Computed values

At the DFT-PBE level, a Cd dopant on a Ga site (site 2 of 3) in Ga4AlB3N8 [Pmm2, orthorhombic] (1 out of 8) shows a substitution energy E_sub of 4.27 eV.